Calculated properties

DFT-r2SCAN predicts that CaAl2SiO6 (space group Cc) (remark: signs depend on the cell's orientation) has a piezoelectric constant d31 of -0.5 pC/N, a piezoelectric constant d32 of 0.2 pC/N, a piezoelectric constant d33 of 1.2 pC/N and a piezoelectric constant d35 of 1.0 pC/N.
DFT-r2SCAN predicts that triclinic Bi4MgO8 (space group No. 1) (remark: signs depend on the cell's orientation) has a piezoelectric constant d31 of -10.7 pC/N, a piezoelectric constant d32 of 1.9 pC/N, a piezoelectric constant d33 of 8.7 pC/N, a piezoelectric constant d34 of 1.0 pC/N, a piezoelectric constant d35 of -79.2 pC/N and a piezoelectric constant d36 of -50.5 pC/N.
r2SCAN+U and HSE06 predicts that Sr3Fe3TaSi2O14 (space group P321) (remark: signs depend on the cell's orientation) has a piezoelectric constant d11 of -7.3 pC/N and a piezoelectric constant d14 of -1.7 pC/N.
r2SCAN+rVV10 and r2SCAN gives trigonal In2S6Zn3 (space group No. 156) (remark: signs depend on the cell's orientation) a piezoelectric constant d15 of -6.4 pC/N, a piezoelectric constant d22 of -0.4 pC/N, a piezoelectric constant d31 of 0.9 pC/N and a piezoelectric constant d33 of -8.2 pC/N.